DFT results

At the PET-MAD-S 1.6 (machine-learned potential) level, Hf2Ti2NbN5 (R-3m) shows an atomic volume of 10.7 Å3/atom.
According to hybrid DFT (HSE06), TiOsFeAl (F-43m) (biaxially strained by +3.6% in the (001) plane, cell otherwise fixed) has a net magnetization of 0.75 Bohr magnetons per atom.
At the MGGAC level, SnPt4S4Se6 (P3m1) shows a calculated band-gap energy of 0.33 eV.
According to SevenNet-0 (machine-learned potential), IrNi5 (Cmmm) has an atomic volume of 11.5 Å3/atom.